Calculated properties

silicon carbide (space group F-43m, #216), Si-site Ni impurity at the Lomer edge dislocation with C core, Burgers vector 1/2⟨110⟩, line along ⟨110⟩, glide plane (001), core structure: 5/7 ring, one defect per 12.3 Å of line
functional: HSE06 on r2SCAN geometries
remark: the same calculation in r2SCAN missed its lab check in Si; the crystal between the cell's cores is strongly sheared
defect–dislocation binding energy for q = -1, positive for attraction: 1.10 eV
defect–dislocation binding energy for q = +1, positive for attraction: 1.74 eV
defect–dislocation binding energy for q = 0, positive for attraction: 1.18 eV

silicon (space group Fd-3m, #227), substitutional S on the Si site at the 30° Shockley partial dislocation, Burgers vector 1/6⟨112⟩, line along ⟨110⟩, glide plane (111), core structure: glide set, with its core atoms paired along the line, one defect per 15.4 Å of line
functional: DFT-r2SCAN
remark: this method missed its lab check
binding energy to the dislocation (positive = attractive) for a mid-gap Fermi level, charge state 0 at the core and +1 in the bulk: 1.08 eV
defect–dislocation binding energy for q = 0, positive for attraction: 1.28 eV